Simulation summary

## free-standing ZrO₂ slab (parent phase: polar orthorhombic Pca21, orientation: (010), cation layers: 6), c-axis polarization, (2×1) surface cell, unpassivated, 1 Ti on Zr sites in a 54 Å² cell, dopants in the second cation layer
r2SCAN+rVV10 results
remark: not checked against measurements; the k-mesh can miss a band edge
dopant-side surface ionization potential: 7.81 eV
far-side ionization potential (IP): 8.00 eV
electron affinity Eea of the film face nearer the dopant atoms: 4.40 eV
electron affinity χ on the far side of the film: 4.59 eV
calculated energy gap (counting any surface states): 3.41 eV

## free-standing ZrO₂ slab (parent phase: polar orthorhombic Pca21, orientation: (001), cation layers: 6), polar axis along c, 1×2 supercell, positive face with 2 added OH⁻ and negative face with 2 added H⁺, 1 substitutional La on Zr and 1 interstitial H per 53 Å² cell, dopants in the outermost cation plane on the negative side
one-shot HSE06 on r2SCAN+rVV10 orbitals and geometries results
remark: not checked against measurements; sensitive to the arrangement of H; the k-mesh can miss a band edge
ionization energy at the positive polar face: 7.49 eV
ionization potential of the negatively polarized surface: 6.20 eV
χ (P⁺ surface): 2.20 eV
χ (P⁻ surface): 0.91 eV
calculated energy gap (counting any surface states): 5.29 eV

## free-standing Hf₀.₅Zr₀.₅O₂ slab (parent phase: polar orthorhombic Pca21, orientation: (001), cation layers: 6), polar axis ∥ c, Hf–Zr alternating planes, 1×2 cell, 2(OH⁻ on +P face + H⁺ on −P face), 1 Ca on Hf and 1 V_O per 53 Å² cell, dopants at the +P surface, in its outermost cation layer
one-shot HSE06 on r2SCAN+rVV10 orbitals and geometries results
remark: not checked against measurements; includes a lasting rearrangement of the host; sensitive to the arrangement of H; the k-mesh can miss a band edge
ionization energy at the positive polar face: 8.03 eV
ionization potential of the negatively polarized surface: 6.23 eV
χ (P⁺ surface): 3.11 eV
χ (P⁻ surface): 1.31 eV
calculated energy gap (counting any surface states): 4.92 eV

## a free-standing (01-11) film of 6 cation layers cut from hexagonal (P-3m1) La2O3, indexed on a 3.9 × 3.9 × 6.1 Å cell, 2×1 cell, with 3 HF taken up on each face per 55 Å² cell
r2SCAN+rVV10 results
remark: the same calculation in HSE06 missed its lab check; sensitive to the arrangement of H; the k-mesh can miss a band edge
IE from the bulk valence band edge (two-face mean): 5.75 eV

## free-standing ZrO₂ slab (parent phase: polar orthorhombic Pca21, orientation: (101), cation layers: 8), polar axis along c, 3 O replaced by NH on each surface per 37 Å² cell
one-shot HSE06 on r2SCAN+rVV10 orbitals and geometries results
remark: not checked against measurements; it may have no barrier to the lower form; sensitive to the arrangement of H; only metastable; the k-mesh can miss a band edge
ionization energy at the positive polar face: 4.60 eV
ionization potential of the negatively polarized surface: 6.14 eV
χ (P⁺ surface): 0.80 eV
χ (P⁻ surface): 2.33 eV
calculated energy gap (counting any surface states): 3.81 eV

## freestanding (101̄0)-oriented α-Ga₂O₃ (corundum structure, R3̄c) film 10 cation layers thick, indices defined for lattice constants 5.0, 5.0, 13.4 Å, nothing adsorbed
one-shot HSE06 on r2SCAN+rVV10 orbitals and geometries results
remark: this method missed its lab check; the k-mesh can miss a band edge
IE from the bulk valence band edge (two-face mean): 8.58 eV

## M-phase (P21/c) HfO₂ (001) film with 6 layers of metal ions and vacuum on both sides, 2×1, bare, 1 Zr for Hf per cell (53 Å²), dopants in the middle layers of the film
one-shot HSE06 on r2SCAN+rVV10 orbitals and geometries results
remark: not checked against measurements; the k-mesh can miss a band edge
energy from the valence band maximum to the vacuum level (average of both surfaces): 8.16 eV
Eea averaged over the two sides: 2.79 eV
calculated energy gap (counting any surface states): 5.38 eV

## free-standing HfO₂ slab (parent phase: polar orthorhombic Pca21, orientation: (010), cation layers: 6), polar axis c, 2×1 cell, bare, doped with 2 La for Hf and 1 O vacancy per 53 Å² cell, dopants in the outermost cation layer at the face with the higher vacuum level before doping
r2SCAN+rVV10 results
remark: not checked against measurements; includes a lasting rearrangement of the host; the k-mesh can miss a band edge
ionization potential, face with the higher vacuum level before doping: 5.77 eV
ionisation energy at the face with the lower vacuum level before doping: 8.12 eV
EA of the face with the higher vacuum level before doping: 1.75 eV
electron affinity of the surface that had the lower vacuum level before doping: 4.09 eV
calculated energy gap (counting any surface states): 4.03 eV

## free-standing Hf₀.₅Zr₀.₅O₂ slab (parent phase: polar orthorhombic Pca21, orientation: (111), cation layers: 6), polar axis c, Hf and Zr in alternate planes, 1×2 cell, with 2 × (OH⁻ added on the positive face and H⁺ added on the negative face), doped with 1 Si for Hf per 91 Å² cell, dopants in the outermost cation layer at the polarization's negative face
one-shot HSE06 on r2SCAN+rVV10 orbitals and geometries results
remark: not checked against measurements; sensitive to the arrangement of H; the k-mesh can miss a band edge
ionization energy at the positive polar face: 7.35 eV
ionization potential of the negatively polarized surface: 7.02 eV
χ (P⁺ surface): 2.02 eV
χ (P⁻ surface): 1.68 eV
calculated energy gap (counting any surface states): 5.33 eV

## a free-standing (0001) film of 7 cation layers cut from α (corundum, R-3c) Al2O3, indexed on a 4.8 × 4.8 × 13.0 Å cell, 2×2 cell, bare, doped with 1 La for Al per 78 Å² cell, dopants in the second cation layer
one-shot HSE06 on r2SCAN+rVV10 orbitals and geometries results
remark: not checked against measurements; the k-mesh can miss a band edge
dopant-side surface ionization potential: 5.58 eV
far-side ionization potential (IP): 6.62 eV
electron affinity Eea of the film face nearer the dopant atoms: 0.82 eV
electron affinity χ on the far side of the film: 1.86 eV
calculated energy gap (counting any surface states): 4.76 eV

## isolated GaN(101̄0) slab of 6 cation planes built from the P6_3mc wurtzite phase, 2x1 cell, bare film, Al-doped at 1 Ga sites, cell area 33 Å², dopants at the surface cation sites
one-shot HSE06 on r2SCAN+rVV10 orbitals and geometries results
remark: not checked against measurements; the k-mesh can miss a band edge
dopant-side surface ionization potential: 6.42 eV
far-side ionization potential (IP): 6.51 eV
electron affinity Eea of the film face nearer the dopant atoms: 3.51 eV
electron affinity χ on the far side of the film: 3.60 eV
calculated energy gap (counting any surface states): 2.91 eV

## a free-standing (001) film of 6 cation layers cut from polar orthorhombic (Pca21) ZrO2, polar axis c, 1×2 cell, with 2 × (OH⁻ added on the positive face and H⁺ added on the negative face), doped with 2 Gd for Zr and 1 O vacancy per 53 Å² cell, dopants in the middle layers
r2SCAN+rVV10 results
remark: not checked against measurements; the doped film is only metastable; sensitive to the arrangement of H; the k-mesh can miss a band edge; 4f levels left out
ionization energy at the positive polar face: 6.55 eV
ionization potential of the negatively polarized surface: 7.04 eV
χ (P⁺ surface): 2.57 eV
χ (P⁻ surface): 3.06 eV
calculated energy gap (counting any surface states): 3.98 eV